formula  space group  theory  remark  magnetization M [μ_B/atom]
cryolite-type Na3GdCl6  -  DFT (PBE)  -  0.70
MnNbWO6  P4_2nm, no. 102  DFT (PBE)  -  0.00
PBr6Cl11  R3, no. 146  r²SCAN+D3  -  0.00
vacancy-ordered double perovskite Rb2HfBr6  -  r²SCAN+rVV10  -  0.00
MgSn2F6  R3  rev-vdW-DF2  -  0.00
LuBe2Si2  I4/mmm, no. 139  DFT (r2SCAN)  -  0.00
Ba7Fe2O10  I4/mmm, no. 139  r²SCAN+U  -  0.00
Mg3(PO4)2  R-3m, no. 166  DFT (r2SCAN)  -  0.00
Mg3IrO6  R3, no. 146  DFT (r2SCAN)  -  0.00
NaCuHfS3  Cmcm, no. 63  DFT (r2SCAN)  -  0.00
SrHgSe2  Pnma  r²SCAN+rVV10  -  0.00
MnRhGe  Ima2, no. 46  DFT (PBE)  -  1.28
SrGeRuO5  C2/c  DFT (r2SCAN)  -  0.00
PrRu4P12  Im-3  DFT (PBE)  4f moments left out  0.00
SrYbAuAs  F-43m  DFT (PBE)  -  0.00
CsTl2O2F3  R-3m, no. 166  r²SCAN+rVV10  -  0.00
PbHfF6  Cmme, no. 67  r²SCAN+rVV10  -  0.00
Si7P3H13  P1, no. 1  DFT (r2SCAN)  -  0.00
SmCrSe3  Pnma, no. 62  DFT (r2SCAN)  4f moments left out  0.00
Sc2InC MAX phase  -  DFT (r2SCAN)  -  0.00
ordered NbI3.5Br0.5  Cm, no. 8  r²SCAN+D4  -  0.00
TlNp2O6  P4bm  DFT (r2SCAN)  the magnetic order is undecided  0.00
Cs4AgF5  I4, no. 79  DFT (r2SCAN)  -  0.00
Sc6ZnAlO2  Fm-3m, no. 225  DFT (PBE)  -  0.00